vacuum-separated HfO2 (111) slab containing 5 cation planes and constructed from the non-centrosymmetric orthorhombic structure (space group Pca2_1), polar axis c, at -1.5% biaxial strain, bare by r2SCAN+rVV10 (remark: not checked against measurements) → average cation Bader charge in cation layer 1 (counted from the positive polar surface) 2.63 e, average cation Bader charge in cation layer 2 (counted from the positive polar surface) 2.66 e, average cation Bader charge in cation layer 3 (counted from the positive polar surface) 2.66 e, average cation Bader charge in cation layer 4 (counted from the positive polar surface) 2.66 e, average cation Bader charge in cation layer 5 (counted from the positive polar surface) 2.63 e
ligand-exchange pathway from Al(CH3)2Cl + BH3 to AlH(CH3)2 + BH2Cl in the gas phase by collision-limit rate theory on PBE0-D3(BJ)//ωB97X-D3(BJ) (remark: not checked against measurements; no saddle was found, and the real rate may be far lower) → upper bound on log10 k_HPL at 100 °C (k in cm³/molecule/s) -18.4, upper bound on log10 k_HPL at 200 °C (k in cm³/molecule/s) -16.3, upper bound on log10 k_HPL at 300 °C (k in cm³/molecule/s) -14.9, upper bound on log10 k_HPL at 400 °C (k in cm³/molecule/s) -13.9
3C-SiC (F-43m) with As on 3.12% of the C sites (1.5×10²¹ cm⁻³), periodic array of neutral dopants, at the undoped r2SCAN lattice, no spin-orbit coupling by TASK on r2SCAN geometries (remark: not checked against measurements) → doped-to-undoped band velocity ratio at the Fermi surface, corrected for supercell band folding 1.01, band-unfolding weight on the Fermi surface 85 %, As-projected weight of the band at EF 3.0 %, percentage contribution of the replaced atom to the undoped band at the Fermi level 0.9 %
the reaction CuCl* → Cu* + Cl* on Al-terminated θ-CuAl2(001) precovered with 2.7 Al per nm², 1.46 nm² cell by rev-vdW-DF2 (remark: the saddle has no imaginary mode on a rigid slab) → Cu-Cl bond length in the transition state (breaking bond) 3.19 Å, Bader charge on the adsorbate in the transition state (net) -2.30 e, zero-point energy correction to the forward activation energy 0.00 eV
elementary step BBB* + * → B2* + B* on tetragonal MoSi2(112) with Si termination by harmonic transition-state theory on r2SCAN+rVV10//rev-vdW-DF2 (remark: the same calculation in rev-vdW-DF2 missed its lab check on barriers; the saddle has no imaginary mode on a rigid slab; the surface itself rearranges; the barrier may be too low, as DFT didn't follow the whole path) → decadic logarithm of the forward rate coefficient in s⁻¹ at 200 °C 1.3, decadic logarithm of the forward rate coefficient in s⁻¹ at 300 °C 3.3, decadic logarithm of the forward rate coefficient in s⁻¹ at 400 °C 4.7
amorphous InGaZnO4 (cooled at 3 K/ps), Zn atom (neighbours O at 1.86, 1.91 and 2.00 Å; nearest metal Ga at 2.82 Å; 1.96 Å from the defect) at an O vacancy (charge +1; the missing O was bonded to 2 In, 1 Ga and 1 Zn; nearest metals Ga at 1.5 Å, Zn at 2.0 Å, In at 2.1 Å, In at 2.6 Å and Zn at 3.3 Å) by LAK on r2SCAN geometries (remark: not checked against measurements; a learned potential made the glass; the isotropic part lacks core polarization; this form is never the stable one in HSE06) → A_iso(⁶⁷Zn) 90.0 MHz, ⁶⁷Zn hyperfine coupling Axx (smallest-magnitude principal value) 79.0 MHz, ⁶⁷Zn HFC tensor principal value of intermediate magnitude 83.0 MHz, zinc-67 principal hyperfine parameter A of largest magnitude 108 MHz
H* + BF* → B* + HF* on Mo(110) by harmonic transition-state theory on rev-vdW-DF2 (remark: this method missed its lab check on barriers; only an estimate, as no saddle converged) → lg(kf/s⁻¹) at 200 °C, site-normalised, unit coverages -14.0, lg(kf/s⁻¹) at 300 °C, site-normalised, unit coverages -9.2, lg(kf/s⁻¹) at 400 °C, site-normalised, unit coverages -5.8, log10 of the backward rate constant in site⁻¹ s⁻¹ at 300 °C and unit coverages 8.1
dissociative electron attachment to gas-phase SnCl3(OSiH3) yielding Cl⁻ and SnCl2(OSiH3) by r2SCAN-D4//ωB97X-D3(BJ) (remark: not checked against measurements) → thermochemical reaction threshold ΔE(0 K) -0.06 eV
amorphous phase of In-Ga-Zn-O with 3:1:2 cation stoichiometry, H atom (neighbours Zn at 1.66 Å (which has 3 O), In at 2.02 Å (4 O); nearest O at 2.58 and 2.76 Å) at an O vacancy holding one H (charge +1; as H on metal; the missing O was bonded to 3 In and 1 Zn; nearest metals Zn at 1.8 Å, In at 2.1 Å, In at 2.5 Å, In at 2.6 Å and Zn at 3.6 Å) by DFT-r2SCAN (remark: such values missed their lab check, which had only other elements; a learned potential made the glass) → ²H quadrupole coupling constant C_Q 0.057 MHz, quadrupolar asymmetry 0.17
wurtzite AlN with 4.17% Li and 4.17% V on the cation sublattice, stress-free, one quasi-random Al44Li2V2N48 cell, uniform polarization reversal through the layered hexagonal structure by DFT (LDA) (remark: not checked against measurements) → ferroelectric switching energy barrier 134.8 meV per formula unit, energy offset of the reversed-polarization state from the starting state, without dopant migration 4.6 meV per formula unit, spontaneous polarization Ps (half the switched charge along c) 134.6 μC cm⁻²
lone bismuth atom on a free-standing one-layer 1H-MoS2 membrane with a small pore of two neighbouring missing S columns, where it lands, in a periodic sheet of 77 atoms by r2SCAN+rVV10 → ε_HOMO relative to E_vac on the atom's side -5.72 eV, E_LUMO vs. vacuum level on the side with the atom -5.34 eV
amorphous Si3N4 with surface densities of 4.3 NH2 and 4.3 NH per nm², MoCl5 adsorbed on a full inhibitor layer of butylamine (bound by BuNH2 → C4H11N*; 1.7 per nm²), 1.16 nm² cell by transition-state theory on rev-vdW-DF2//r2SCAN+rVV10 (remark: not checked against measurements; one patch of a glass that a learned potential made; the slab has a lower form; with estimated vibrations) → Arrhenius Ea for molecular desorption at 400 °C 1.94 eV, log10 of the molecular desorption rate constant in s⁻¹ at 250 °C 0.4, log10 of the molecular desorption rate constant in s⁻¹ at 400 °C 4.6, log10 of the molecular desorption rate constant in s⁻¹ at 550 °C 7.2